Calculated properties

According to B2GP-PLYP-D3(BJ)//ωB97X-D3(BJ), the gas-phase dissociation 1-C4F8 → CF2CFCF2 + CF3 (parent molecule: octafluoro-1-butene) (remark: not checked against measurements) has a bond dissociation energy at 0 K of 3.64 eV.
At the r2SCAN-D4//ωB97X-D3(BJ) level, neutral loss of NCO on electron ionization of gaseous WCl5(NCO) (products: WCl5⁺ + NCO + 2 e⁻) (remark: not checked against measurements) shows a thermochemical threshold energy at 0 K of 11.23 eV.
At the HSE06 hybrid DFT level, a Vac(Si) center in diamond cubic Si (charge +1, spin 1/2, about D2d symmetry, nucleus: Si with 4 Si at 2.35 to 2.39 Å, 3.9 Å from the atom with the most spin, mean of 8 alike) (remark: the ground state is unsure; may not be the lowest state of this charge; not fully relaxed; not the lowest state that a search found; the isotropic part lacks core polarization) shows a principal ²⁹Si hyperfine value (smallest in size) of -6.89 MHz, a principal ²⁹Si hyperfine value (middle in size) of -7.32 MHz and a principal ²⁹Si hyperfine value (largest in size) of -13.2 MHz.
According to harmonic transition-state theory on rev-vdW-DF2, the conversion of adsorbed cyclo[C(CH)CCHCHCH] into adsorbed CHCCHCHCHC on the Si-terminated (011) face of IrSi (axis order b < a < c) (remark: this method missed its lab check on barriers; a much lower path may exist) has a log10 of the forward rate constant in s⁻¹ (200 °C) of -3.4, a log10 of the forward rate constant in s⁻¹ (300 °C) of -0.7, a log10 of the forward rate constant in s⁻¹ (400 °C) of 1.3 and a log10 of the backward rate constant in s⁻¹ (300 °C) of 7.3.